Simulation summary

At the r²SCAN+U+rVV10 level, Ni(CO3)(O2) in P1 shows an electron effective mass at 7° from the b axis of 9.9 m_0 and a me* at 10° from a of 24 m_0. At the r²SCAN+rVV10 level, Ba6P3Cl2 in C2/m shows a me* (9° from c*) of 0.60 m_0, a me* at 9° from a of 0.70 m_0 and a me*[010] of 0.71 m_0. At the r²SCAN+U+rVV10 level, V3TeBr4Cl3 in P1 shows an electron effective mass at 15° from the normal to the ac plane of 10 m_0, a me* at 7° from a of 20 m_0 and a me* (15° from c*) of 22 m_0. At the r²SCAN+U+rVV10 level, K6Co3Cl14 in P1 shows an a-axis electron effective mass of 16 m_0. At the DFT (r2SCAN) level, CsV4S8 in C2 shows a me*[010] of 0.62 m_0, an a-axis electron effective mass of 2.6 m_0 and an effective electron mass along c* of 36 m_0. According to DFT (r2SCAN), AgMgPdF6 in C2/c has a me*[010] of 3.6 m_0, an electron effective mass along an axis tilted 4 degrees from [10−1] of 4.5 m_0 and an electron effective mass along an axis tilted 29 degrees from [101] of 18 m_0. According to r²SCAN+U+rVV10, K2Hg2NiBr8 in C2/m has an electron effective mass me* at 18° from c of 5.4 m_0, an effective mass of electrons at an angle of 18° to the normal of the (100) plane of 14 m_0 and a me*[010] of 32 m_0.